Calculated properties

Within r²SCAN+rVV10, a surface Ti atom (bonded to 5 O, and to O of the adsorbate; 1.0 Å below the adsorbate-free surface's top heavy atom) beside the adsorbed product of the step H2O → OH* + H* (H2O dissociates at a bond to H) on bare rutile TiO2(110) (coverage 0.87 per nm²) (remark: the product may have lower forms) is found to have a shortest Ti-O bond distance of 1.96 Å, a maximum Ti–O bond length of 2.27 Å and a Ti(surface)-O(adsorbate) bond distance of 1.81 Å.